Simulation summary

vdW-DF-cx predicts that monoclinic Fe3CoPt5Ni3 (space group P2/m, monoclinic) (remark: doubtful: it includes the strain energy of another functional's geometry) has an enthalpy of formation of -0.15 eV/atom.
r²SCAN predicts that an atomically thin sheet of Ga6Te3Se2S has an enthalpy of formation of -0.52 eV/atom.
PBEsol predicts that monoclinic Ti3IrSi4 (space group Pm, monoclinic) (remark: doubtful: it includes the strain energy of another functional's geometry) has an enthalpy of formation of -0.70 eV/atom.
rev-vdW-DF2 gives tetragonal Hf3CN2 (space group I4/mmm, tetragonal) (remark: doubtful: it includes the strain energy of another functional's geometry) an enthalpy of formation of -1.81 eV/atom.
r²SCAN+D3(BJ) predicts that InAlPSb (space group P3m1) (remark: doubtful: it includes the strain energy of another functional's geometry) has an enthalpy of formation of -0.23 eV/atom.
r²SCAN+rVV10 predicts that a sheet of TaSnSe4 (space group P2/m) (1 layer) (remark: doubtful: it includes the strain energy of another functional's geometry) has an enthalpy of formation of -0.57 eV/atom.
PBE+D3 gives monoclinic In5GaSbPAs4 (space group Pm, monoclinic) (remark: doubtful: it includes the strain energy of another functional's geometry) an enthalpy of formation of -0.21 eV/atom.
PET-MAD-S 1.6 (machine-learned potential) predicts that tetragonal Ge2SnN4 (space group I-42d, tetragonal) has an enthalpy of formation of 0.00 eV/atom.
SevenNet-l3i5 (machine-learned potential) predicts that orthorhombic ordered W0.5Mo0.5Si2 (space group Cmmm, orthorhombic) has an enthalpy of formation of -0.44 eV/atom.
PET-OMat-S (machine-learned potential) gives Ti3SnSe8 (space group P-3m1) (remark: doubtful: it includes the strain energy of another functional's geometry) an enthalpy of formation of -0.84 eV/atom.
r²SCAN predicts that monoclinic IrPd2NiGe2 (space group P21/m, monoclinic) has an enthalpy of formation of -0.37 eV/atom.
PET-MAD-S 1.6+D3(BJ) (machine-learned potential) gives monoclinic BiSbSe2Te (space group P2/m, monoclinic) an enthalpy of formation of -0.29 eV/atom.
PET-OMAD-S (machine-learned potential) predicts that a sheet of Hf2SSe2Te (space group Pm) (1 layer) (remark: doubtful: it includes the strain energy of another functional's geometry) has an enthalpy of formation of -1.25 eV/atom.
LDA predicts that monoclinic HfSnTe3S (space group Pm, monoclinic) has an enthalpy of formation of -0.63 eV/atom.
PBE predicts that LiTaO3 (space group R-3c) has an enthalpy of formation of -2.72 eV/atom. When LiTaO3 (hexagonal, R3c) is measured, the formation enthalpy is -1419.2 kJ/mol (298 K).
PBEsol predicts that AgCuNiSn (space group Pm) has an enthalpy of formation of 0.01 eV/atom.
PBE predicts that anti-CdI2-type Ti2O (space group P-3m1, trigonal) has an enthalpy of formation of -1.81 eV/atom.
PBE gives rhombohedral Si2CGe (space group R3m, rhombohedral) an enthalpy of formation of 0.38 eV/atom.
PBEsol predicts that FeNiTe2 (space group P-3m1) (remark: doubtful) has an enthalpy of formation of -0.11 eV/atom.
PBE+D3 predicts that trigonal InGa2P2As (space group P3m1, trigonal) (remark: doubtful: it includes the strain energy of another functional's geometry) has an enthalpy of formation of -0.56 eV/atom.
PW91 gives periclase (MgO) an enthalpy of formation of -2.76 eV/atom. When MgO (Fm-3m) is measured, the formation enthalpy is -601.6 kJ/mol (298 K, microcrystal).
PBEsol gives triclinic HfTiW2O8 (space group P1, triclinic) an enthalpy of formation of -2.55 eV/atom.
r²SCAN gives orthorhombic ordered SnS1.5Se0.5 (space group Ima2, orthorhombic) (remark: doubtful: it includes the strain energy of another functional's geometry) an enthalpy of formation of -0.48 eV/atom.
MACE-MPA-0 (machine-learned potential) gives orthorhombic ordered Cd0.8Zn0.2Te (space group Imm2, orthorhombic) an enthalpy of formation of -0.49 eV/atom.